Computed values

cubic GaAs, Be-for-Ga substitution next to a N-for-As substitution (Be_Ga–N_As), charge state -1, C_3v symmetry
functional: HSE06 at r²SCAN's lattice
bond length r(N–Be) at the defect centre (64-site cell, one-point Brillouin-zone sampling): 1.777 Å